Computed values

Q: What does r2SCAN+rVV10 give for a surface Al atom (bonded to 6 Ni and 2 Al, and to N of the adsorbate; 0.3 Å above the adsorbate-free surface's top heavy atom; one of 2 alike) beside intact adsorbed SiMe2(NMe2)2 on clean NiAl(110) surface (surface coverage 1.08 nm⁻²)?
A: The distance from Al to its nearest bonded Ni neighbour is 2.51 angstrom, the longest Al-Ni bond distance is 2.75 angstrom, the minimum Al–Al bond length is 2.85 angstrom, the length of the longest aluminum–aluminum bond is 2.89 angstrom and the Al(surface)-N(adsorbate) bond distance is 2.31 angstrom.